Simulation summary

compound	system	theory	remark	result
ferroelectric orthorhombic hafnium oxide	titanium on the hafnium site (Ti(Hf)), in its lowest form at each charge	DD-r2SCAN	not checked against measurements	(−1/−2) defect level above the top of the valence band 5.58 eV; pressure coefficient of the (-1/-2) transition level relative to the valence band maximum 34 meV/GPa; shift per unit pressure of the (-1/-2) trap depth measured from the conduction band edge, EC − ET -23 meV/GPa
3C-silicon carbide	molybdenum on the silicon site (Mo(Si)), in its lowest form at each charge	DD-r2SCAN	not checked against measurements	(+1/0) defect level above the top of the valence band 1.33 eV; pressure coefficient of the (+1/0) transition level relative to the valence band maximum 10 meV/GPa; shift per unit pressure of the (+1/0) trap depth measured from the conduction band edge, EC − ET -12 meV/GPa